## the reaction Rh(acac)3* → Rh(acac)2* + acac* on Rh(111) precovered with 10.2 Si per nm², 1.57 nm² cell, acac: acetylacetonate
harmonic transition-state theory on RPBE//rev-vdW-DF2 results
remark: the saddle is mainly another motion than the bond's breaking; may be too fast, as any rise to the separated fragments isn't counted; the reactant is unbound in this method, so this means little
decadic logarithm of the forward rate coefficient in s⁻¹ at 200 °C: 11.0
decadic logarithm of the forward rate coefficient in s⁻¹ at 300 °C: 11.4
decadic logarithm of the forward rate coefficient in s⁻¹ at 400 °C: 11.7

## a-In–Ga–Zn–O with cation ratio In:Ga:Zn = 2:1:3, non-defective cell, melt-quench realization 1
LAK ΔSCF on r²SCAN geometries results
remark: such values missed their lab check; a learned potential made the glass
shift of the mean ΔBE (O 1s − In 3d) from its value in crystalline In2O3: 0.01 eV
change in the average O 1s − Ga 2p binding energy difference relative to crystalline β-Ga2O3: -0.42 eV
shift of the mean ΔBE (O 1s − Zn 2p) from its value in crystalline ZnO: -0.40 eV